the reaction RuO(hfac)* → RuO* + hfac* on Ru(0001), hfac: hexafluoroacetylacetonate by optB88-vdW//rev-vdW-DF2 (remark: the same calculation in rev-vdW-DF2 missed its lab check) -> E$_{TS}$ − E$_{IS}$, with the adsorbed reactant as initial state 0.69 eV
Ru(CH$_{3}$C(CH$_{2}$)CH$_{3}$)Cl(CO)$_{3}$* dissociation to RuCl(CO)$_{3}$* and CH$_{3}$C(CH$_{2}$)CH$_{3}$* on Al-terminated RuAl(100) by rev-vdW-DF2 (remark: this method missed its lab check; only an estimate, as no saddle converged) -> E$_{TS}$ − E$_{IS}$, with the adsorbed reactant as initial state 0.30 eV
Mo(NH$_{3}$)Br$_{4}$* → Mo(NH$_{2}$)Br$_{4}$* + H* on the Mo/N-terminated β-Mo$_{2}$N(001) surface by RPBE//rev-vdW-DF2 -> E$_{TS}$ − E$_{IS}$, with the adsorbed reactant as initial state 1.26 eV
the reaction Si2H6* → 2 SiH3* on Ir(111) precovered with 7.8 Si per nm², 1.03 nm² cell by optB88-vdW//rev-vdW-DF2 (remark: the same calculation in rev-vdW-DF2 missed its lab check on clean surfaces' barriers) -> E$_{TS}$ − E$_{IS}$, with the adsorbed reactant as initial state 0.85 eV, activation energy of the reverse reaction from the separately adsorbed products 2.08 eV, E$_{TS}$ − E(gas-phase reactant) 0.43 eV
the reaction N(CH3)2* → CH3NCH2* + H* on Ru/Si-terminated CsCl-type RuSi(110) by optB88-vdW//rev-vdW-DF2 (remark: the same calculation in rev-vdW-DF2 missed its lab check) -> E$_{TS}$ − E$_{IS}$, with the adsorbed reactant as initial state 0.87 eV
the reaction CFO* → CO* + F* on W(110) by RPBE//rev-vdW-DF2 -> E$_{TS}$ − E$_{IS}$, with the adsorbed reactant as initial state 0.30 eV
Br atom transfer from adsorbed SiBrN(CH$_{3}$)$_{2}$ to the Si-terminated TaSi$_{2}$(10-12) surface, leaving SiN(CH$_{3}$)$_{2}$* by RPBE//rev-vdW-DF2 -> E$_{TS}$ − E$_{IS}$, with the adsorbed reactant as initial state 0.46 eV
SiHCl$_{2}$* → SiHCl* + Cl* on Ni(111) by RPBE//rev-vdW-DF2 -> E$_{TS}$ − E$_{IS}$, with the adsorbed reactant as initial state 0.08 eV
reaction star-C4* → CCC* + C* on Ni-terminated δ-Ni2Si(100) (axes b < a < c), star-C4: three bare carbon atoms around a fourth by rev-vdW-DF2 (remark: this method missed its lab check; the surface itself rearranges) -> E$_{TS}$ − E$_{IS}$, with the adsorbed reactant as initial state 0.84 eV
Mo(CH$_{2}$CHCCH$_{2}$)* → Mo* + CH$_{2}$CHCCH$_{2}$* on the Mo(110) surface by RPBE//rev-vdW-DF2 (remark: a bond is so stretched that an adsorbate may be little more than its pieces) -> E$_{TS}$ − E$_{IS}$, with the adsorbed reactant as initial state 0.19 eV
the reaction CH3CH2CH2CH2* → CH3CH2CH2CH* + H* on Si-terminated hexagonal MoSi2(10-11) by r2SCAN+rVV10//rev-vdW-DF2 (remark: the same calculation in rev-vdW-DF2 missed its lab check) -> E$_{TS}$ − E$_{IS}$, with the adsorbed reactant as initial state 0.85 eV
splitting of CHCHCHC* into CHCHC* and CH* on the silicon-terminated (021) face of ZrSi$_{2}$ (c the shortest axis, b the longest) by optB88-vdW//rev-vdW-DF2 (remark: the same calculation in rev-vdW-DF2 missed its lab check) -> E$_{TS}$ − E$_{IS}$, with the adsorbed reactant as initial state 1.23 eV